Simulation summary

Q: What does DFT-HSE06 give for a (100) surface slab of BaPt$_{4}$Si$_{4}$ (around 13 Å in thickness, indices relative to the ordered structure's axes, outermost Pt exchanged for Ir) (remark: doubtful)?
A: The average DOS within approximately ±0.2 eV of the Fermi level is 0.252 states/eV per atom.

Task: estimate the HSE12s result for a W$_{Ta}$ center in HfTa$_{2}$Nb$_{2}$C$_{5}$ in R$\bar{3}$m (1 out of 8).
Answer: average DOS within approximately ±0.4 eV of the Fermi level 0.234 states/eV per atom

Task: estimate the WC result for a neutral Ru vacancy in RuOsSe4 in P2/m (24-atom cell, from the pure elements) (remark: doubtful: it includes the strain energy of another functional's geometry).
Answer: formation enthalpy 2.10 eV

Task: estimate the MACE-MPA-0 (machine-learned potential) result for a Zn$_{Ni}$ center in BaNi$_{2}$Al$_{9}$ in P6/mmm (1 out of 4).
Answer: substitution energy 2.49 eV

Q: What does DFT-r2SCAN give for a Cl$_{C}$ center (next to 3 Mo and 3 Zr) in Zr$_{2}$Mo$_{2}$C$_{3}$ in P$\bar{1}$ (1 out of 15)?
A: The a-axis length is 3.233 Å, the lattice parameter b is 5.542 Å, the cell parameter along the c axis is 5.762 Å, the avg. dopant–NN distance (6 neighbors) is 2.437 Å and the change in average atomic volume is 2.086 %.

Task: estimate the DFT-r2SCAN result for the (100) surface of Au2Ag3Zn6 in C2/m (12.5 Å film) (remark: doubtful).
Answer: workfunction 4.37 eV

Q: What does PBEsol+SOC give for a Pd$_{Cu}$ center in AgCu$_{2}$PS$_{4}$ in Pmn2$_{1}$ (25% Pd doping) (remark: doubtful: the moment doesn't fit the electron count, so bands are partly filled on this k-mesh)?
A: The total spin moment m$_{s}$ of the cell is 0.745 μ_B, the highest spin magnetic moment among all atomic sites is 0.268 μ_B and the maximum absolute m$_{orb}$ over all atomic sites is 0.036 μ_B.

Task: estimate the r2SCAN+rVV10 result for a Mn$_{Si}$ center in beta-zirconium monosilicide in Cmcm (1 out of 12).
Answer: average DOS within approximately ±0.4 eV of the Fermi level 0.393 states/eV per atom, spin polarisation in the vicinity of the Fermi level 0.99 %, total spin moment m$_{s}$ of the cell 3.708 μ_B and highest spin magnetic moment among all atomic sites 3.440 μ_B

Task: estimate the PET-MAD-S 1.6 (machine-learned potential) result for a Sb$_{Se}$ center (site 7 of 8) in Ta$_{2}$WMoSe$_{8}$ in P1 (1 out of 16) (remark: doubtful: it includes the strain energy of another functional's geometry).
Answer: substitution energy 2.14 eV

Q: What does DFT-r2SCAN give for a neutral Ag vacancy in Sc4Ag2ZnAl in R-3m (32-atom cell)?
A: The average DOS within approximately ±0.4 eV of the Fermi level is 0.801 states/eV per atom.

Q: What does WC give for a (110) surface slab of ordered PdIn$_{0.5}$Al$_{0.5}$ (~9 Å thick)?
A: The workfunction is 4.67 eV.

Q: What does DFT-PBEsol give for PdCu$_{8}$ (100) in I4/mmm (slab thickness = 3.8 Å)?
A: The average DOS within approximately ±0.2 eV of the Fermi level is 0.347 states/eV per atom.